{"compound": "Cu", "space_group": "#225", "system": "decohesion at a (100) layer of beryllium atoms substituting for copper, Be coverage 3.92 atoms nm⁻² or 1 per 4 primitive 1×1 cells, no net cell charge, cleavage through a 1.79 Å interlayer gap", "method": "DFT-r2SCAN", "remark": "this method missed its lab check", "segregation energy per Be atom from the bulk to the relaxed fracture surface (negative for an embrittler) [eV]": 0.06, "relative change in relaxed cleavage energy compared with the pristine crystal [%]": 1.1}
{"compound": "single interstitial Ge atom in a-AlN", "system": "defect charge +1, energetically preferred site of each cell, arithmetic mean over cells", "method": "DFT-r2SCAN", "remark": "a learned potential made the glass; charge or spin leaves the guest in some cells", "Bader effective charge of Ge, positive for electron loss [e]": 0.52, "total spin magnetic moment [Bohr magnetons]": 1}
{"compound": "encounter complex in the gas-phase protolytic reaction of Nb(OH)₂F₃ with H₂O yielding Nb(OH)₃F₂ and HF", "system": "spin singlet", "method": "ωB97M-V//ωB97X-D3(BJ)", "remark": "not checked against measurements", "ΔH_298 with respect to the isolated reactants [kJ/mol]": -64.9}
{"compound": "β-SiC", "system": "rhodium-for-silicon substitution (Rh_Si), 3C polytype, charge 0, spin 1/2, about C3v symmetry, nucleus: C with 4 Si at 1.89 Å, 5.68 Å from the atom with the most spin", "method": "DFT-HSE06", "A(¹³C) principal value (smallest in magnitude) [MHz]": 4.65, "A(¹³C) principal value (second largest in magnitude) [MHz]": 4.65, "principal ¹³C hyperfine coupling constant of largest magnitude [MHz]": 4.92, "part of the ¹³C hyperfine constant a_iso due to core-electron spin polarization [MHz]": 0.11}